| Crystal | Space group | System | Theory | Mean transverse strain [%] |
|---|---|---|---|---|
| Mg₂Ni₃Ga intermetallic | R3̄m, No. 166 | +4.5% uniaxial strain along [1-100] | DFT (PBEsol) | -0.985 |